| Formula | Symmetry | Case | experiment | Functional | Result |
|---|---|---|---|---|---|
| trigonal TaMoCN | P3m1 | - | - | PBE | a 2.948 Å; c-axis lattice parameter 11.49 Å |
| tetragonal RbCuTe | P4/nmm | - | - | PBE | a 4.722 Å; c-axis lattice parameter 8.135 Å; density ρ 5.064 g/cm^3; mean nearest-neighbour distance 3.028 Å; minimum atomic pair distance r_min 2.757 Å |
| B1 NaBr | - | - | a = 5.96 Å (cubic, single crystal), density = 3.201 g/cm³ (NaCl structure, 298 K, X-ray density, X-ray diffraction) | PBEsol | a 5.923 Å; density ρ 3.290 g/cm^3; mean nearest-neighbour distance 2.961 Å; minimum atomic pair distance r_min 2.961 Å |
| monoclinic MgCdZnO3 | Cm | La on the Mg site (La_Mg) (site 1 of 2), 25% La | - | PBEsol | a 12.28 Å; unit-cell edge length b 3.460 Å; c-axis lattice parameter 8.073 Å; average distance from the impurity site to the 4 nearest atoms 2.282 Å; lattice volume change on a per-atom basis 5.408 % |